crystal & system & method & remark & quadrupole coupling C_Q of ⁶⁷Zn [MHz] \\
\hline
a-In–Ga–Zn–O with cation ratio In:Ga:Zn = 5:1:6 & Zn atom (bonded to 3 O; to 4 O without the defect; 1.68 Å from the defect) at an O vacancy (charge 0; the missing O was bonded to 2 In and 2 Zn; nearest metals In at 1.7 Å, Zn at 1.7 Å, In at 2.4 Å, Zn at 2.7 Å and Zn at 3.1 Å) & LAK on r2SCAN geometries & such values missed their lab check; a learned potential made the glass & 28.9 \\